Computed values

We ran DFT (PBEsol) on cubic zirconium trialuminide and found that its net magnetic moment is 0.00 μB/atom.

We ran PBEsol, Reuss's bound at 300 K on cubic Pb3La4 [I-43d] and found that its Reuss bulk modulus at 300 K by PBEsol is 46.9 GPa.